Calculated properties

SiO2(101) (α-cristobalite, single SiOH: 4.9 nm⁻²), N atom (in a molecule with no bond to the surface; bonded to 2 C; accepting an H bond from O) of intact adsorbed 1,2,4-triazole, surface coverage 0.61 nm⁻² by HSE06 ΔSCF on r2SCAN+rVV10 geometries (remark: not checked against measurements) -> core-level N 1s binding-energy shift (relative to N bonded to 2 C in gaseous triazole) 0.44 eV
SiO2 on Si3N4 (model 2), N atom (bonded to 3 Si at 1.71 to 1.74 Å; 1.7 Å from the defect's centre; 0.4 Å into the amorphous Si3N4 from the interface) at a Si dangling bond (backed by three N) (charge +1; 2.0 Å into the amorphous Si3N4 from the interface) in a stack by r2SCAN ΔSCF on HSE06 geometries (remark: atoms' shifts narrowly missed their lab check; one small model of the interface) -> core-level N 1s binding-energy shift (relative to the same atom without the defect) 1.20 eV
bare Ir(111), N atom (bonded to H, C and N) of intact adsorbed benzotriazole, coverage 0.98 per nm² by RPBE ΔSCF on r2SCAN+rVV10 geometries (remark: not checked against measurements) -> core-level N 1s binding-energy shift (relative to N bonded to H, C and N in gaseous benzotriazole, after adding the adsorbate-free surface's work function) -1.87 eV
hydroxylated α-Al2O3(0001) (15.3 bridging OH/nm²), N atom (bonded to 2 C and Zr) of intact adsorbed Zr(NMe2)4, surface coverage 0.73 nm⁻² by PBEsol ΔSCF on r2SCAN+rVV10 geometries (remark: not checked against measurements) -> core-level N 1s binding-energy shift (relative to N bonded to 2 C and Zr in gaseous Zr(NMe2)4) -1.32 eV
adsorbate-free CoSi2(111) cut to expose an intact Si-Co-Si sandwich layer, N atom (in C2H6N; bonded to 2 C, and to Si of the surface) of reacted Ta(NMe2)5 (split into C8H24N4Ta (on Co and Si) and C2H6N (on Si)), surface coverage 0.91 nm⁻² by PBEsol ΔSCF on r2SCAN+rVV10 geometries (remark: not checked against measurements; other products may be lower) -> core-level N 1s binding-energy shift (relative to N bonded to 2 C and Ta in gaseous Ta(NMe2)5, the mean over its unlike such atoms, after adding the adsorbate-free surface's work function) 0.37 eV
bare (0001) face of beta-Si3N4, N atom (bonded to 2 C and Hf) of intact adsorbed Hf(NMe2)4, surface coverage 0.67 nm⁻² by HSE06 ΔSCF on r2SCAN+rVV10 geometries (remark: not checked against measurements; the surface is metastable, as it has a lower form; partly dissociated, with a bond stretched by over 18%) -> core-level N 1s binding-energy shift (relative to N bonded to 2 C and Hf in gaseous Hf(NMe2)4) 0.38 eV
amorphous InGaZnO4 surface at a coverage of 6.9 OH per nm², N atom (in C8H25N4Zr; bonded to 2 C and Zr; one of 2 alike) of reacted Zr(NMe2)4 (turned into C8H25N4Zr (with H from the slab, on Ga and O)), surface coverage 0.86 nm⁻² by r2SCAN ΔSCF on r2SCAN+rVV10 geometries (remark: not checked against measurements; one small patch, and a learned potential made the glass; the surface is metastable, as it has a lower form; other products may be lower) -> core-level N 1s binding-energy shift (relative to N bonded to 2 C and Zr in gaseous Zr(NMe2)4) -0.59 eV, initial-state part of the N 1s shift (relative to N bonded to 2 C and Zr in gaseous Zr(NMe2)4) 0.31 eV, final-state (screening) part of the N 1s shift (relative to N bonded to 2 C and Zr in gaseous Zr(NMe2)4) -0.90 eV
pristine Mo(110), N atom (bonded to 2 C and Hf, and to Mo of the surface; one of 3 alike) of intact adsorbed Hf(NMe2)4, surface coverage 0.89 nm⁻² by PBEsol ΔSCF on r2SCAN+rVV10 geometries (remark: not checked against measurements) -> core-level N 1s binding-energy shift (relative to N bonded to 2 C and Hf in gaseous Hf(NMe2)4, after adding the adsorbate-free surface's work function) 0.47 eV
coherent epitaxial film of Al0.25Ga0.75N on the (0001) surface of GaN, N atom (bonded to 3 Ga at 1.99 Å and 2 Al at 2.02 to 2.29 Å; 5.0 Å from the defect's centre; 4.0 Å into the Al0.25Ga0.75N from the interface at the N face (000-1) of GaN) at an N vacancy (charge +3; 0.9 Å into the GaN from the interface at the N face (000-1) of GaN) in a stack by r2SCAN ΔSCF on HSE06 geometries (remark: atoms' shifts narrowly missed their lab check; one small model of the interface; the alloy is an ordered stand-in; includes this model's interface dipole) -> core-level N 1s binding-energy shift (relative to the mean line inside the GaN without the defect) 1.15 eV
H-covered Si(100)-p(2×1) with all dimers doubly occupied (one H per dimer Si), N atom (in C10H24MoN3; bonded to C and Mo; one of 2 alike) of the adsorbed product of the step Si-H* + Mo(NtBu)2(NMe2)2 → Si-Mo(NtBu)2(NMe2)* + HNMe2, surface coverage 0.85 nm⁻² by r2SCAN ΔSCF on r2SCAN+rVV10 geometries (remark: not checked against measurements; the product may have lower forms) -> core-level N 1s binding-energy shift (relative to N bonded to C and Mo in gaseous Mo(NtBu)2(NMe2)2) -0.23 eV, initial-state part of the N 1s shift (relative to N bonded to C and Mo in gaseous Mo(NtBu)2(NMe2)2) 1.10 eV, final-state (screening) part of the N 1s shift (relative to N bonded to C and Mo in gaseous Mo(NtBu)2(NMe2)2) -1.33 eV
hydroxyl-covered anatase TiO2(001) with a terminal OH density of 4.7 × 10¹⁴ cm⁻², N atom (bonded to 2 C and Si, and to Ti of the surface) of intact adsorbed SiMe3(NMe2), surface coverage 0.78 nm⁻² by PBEsol ΔSCF on r2SCAN+rVV10 geometries (remark: not checked against measurements; the real surface's full reconstruction is left out; at best metastable, as a reacted form is lower) -> core-level N 1s binding-energy shift (relative to N bonded to 2 C and Si in gaseous SiMe3(NMe2)) 0.32 eV
wurtzite AlN (space group P63mc), Ge on Al's site next to a vacancy of N, charge +2, atom: N with 3 Al at 1.91 to 1.93 Å and 1 Ge at 1.92 Å, 1.9 Å from the defect by r2SCAN ΔSCF (remark: such values missed their lab check) -> core-level N 1s binding-energy shift (relative to the perfect crystal) 1.29 eV, initial-state part of the N 1s shift (relative to the perfect crystal) 1.64 eV, final-state (screening) part of the N 1s shift (relative to the perfect crystal) -0.35 eV
wurtzite gallium(III) nitride, arsenic-for-nitrogen substitution next to an arsenic-for-nitrogen substitution (As(N)–As(N)), charge 0, atom: N with 4 Ga at 1.91 to 1.95 Å, 3.4 Å from the defect by r2SCAN ΔSCF (remark: such values missed their lab check) -> core-level N 1s binding-energy shift (relative to the perfect crystal) -0.12 eV, initial-state part of the N 1s shift (relative to the perfect crystal) -0.10 eV, final-state (screening) part of the N 1s shift (relative to the perfect crystal) -0.02 eV
amorphous HfO2 surface at a coverage of 6.7 OH per nm², N atom (bonded to 2 N, and to Hf of the surface) of intact adsorbed benzotriazole, surface coverage 0.84 nm⁻² by r2SCAN ΔSCF on r2SCAN+rVV10 geometries (remark: not checked against measurements; one small patch, and a learned potential made the glass; less sure, as electrons probably drifted into a level that the hole pulls down) -> core-level N 1s binding-energy shift (relative to N bonded to 2 N in gaseous benzotriazole) -0.59 eV, final-state (screening) part of the N 1s shift (relative to N bonded to 2 N in gaseous benzotriazole) -1.40 eV
nitrided SiO2 film on a 4H-SiC(11-20) substrate, N atom (bonded to 3 Si at 1.70 to 1.81 Å; 1.7 Å from the defect's centre; 0.9 Å into the 4H-SiC from the interface) at a Si dangling bond (backed by two C and one N) (charge +1; 0.9 Å into the 4H-SiC from the interface) in a stack by HSE06 ΔSCF (remark: atoms' shifts narrowly missed their lab check; one small model of the interface) -> core-level N 1s binding-energy shift (relative to the same atom without the defect) 1.11 eV
pristine Ru(0001), N atom (in C2H6N; bonded to 2 C, and to 2 Ru of the surface) of reacted Ta(NMe2)5 (split into C8H24N4Ta (on Ru) and C2H6N (on Ru)), surface coverage 0.99 nm⁻² by PBEsol ΔSCF on r2SCAN+rVV10 geometries (remark: not checked against measurements; other products may be lower) -> core-level N 1s binding-energy shift (relative to N bonded to 2 C and Ta in gaseous Ta(NMe2)5, the mean over its unlike such atoms, after adding the adsorbate-free surface's work function) 0.90 eV
4H-SiC(0001) surface functionalized with one OH at each top-layer Si site, N atom (in C8H25HfN4; bonded to 2 C and Hf; accepting an H bond from O; one of 2 alike) of reacted Hf(NMe2)4 (turned into C8H25HfN4 (with H from the slab, on O)), surface coverage 1.02 nm⁻² by PBEsol ΔSCF on r2SCAN+rVV10 geometries (remark: not checked against measurements; an idealized termination; other products may be lower) -> core-level N 1s binding-energy shift (relative to N bonded to 2 C and Hf in gaseous Hf(NMe2)4) -0.19 eV
pristine Rh(111), N atom (bonded to 3 H, and to Rh of the surface) of intact adsorbed NH3, surface coverage 1.01 nm⁻² by r2SCAN ΔSCF on r2SCAN+rVV10 geometries (remark: not checked against measurements) -> core-level N 1s binding-energy shift (relative to N bonded to 3 H in gaseous NH3, after adding the adsorbate-free surface's work function) -0.35 eV, initial-state part of the N 1s shift (relative to N bonded to 3 H in gaseous NH3, after adding the adsorbate-free surface's work function) 3.23 eV, final-state (screening) part of the N 1s shift (relative to N bonded to 3 H in gaseous NH3, after adding the adsorbate-free surface's work function) -3.58 eV
bare (001) surface of C54-TiSi2, N atom (in N2; bonded to N) of reacted N2O (split into N2 (on Ti) and O (on Si and Ti)), surface coverage 0.64 nm⁻² by r2SCAN ΔSCF on r2SCAN+rVV10 geometries (remark: not checked against measurements; the thin slab distorts; the surface is metastable, as it has a lower form; other products may be lower) -> core-level N 1s binding-energy shift (relative to N bonded to N in gaseous N2O, after adding the adsorbate-free surface's work function) -5.85 eV, initial-state part of the N 1s shift (relative to N bonded to N in gaseous N2O, after adding the adsorbate-free surface's work function) -0.16 eV, final-state (screening) part of the N 1s shift (relative to N bonded to N in gaseous N2O, after adding the adsorbate-free surface's work function) -5.69 eV